tetragonal CdSb$_2$ (I4$_1$/amd) by r2SCAN+rVV10 → average volume per atom 35 Å^3/atom
hexagonal ScBeCF (P6$_3$mc) by r2SCAN meta-GGA → average volume per atom 11 Å^3/atom
GaAlAsP (R3m) by r2SCAN meta-GGA → average volume per atom 22 Å^3/atom
tetragonal Cu$_2$FeGaTe$_4$ (I$\bar{4}$2m) by r2SCAN+rVV10 → average volume per atom 26 Å^3/atom